PBEsol gives AgCu₄Al₂ in I4/mmm, No. 139 a bulk modulus of 141 GPa.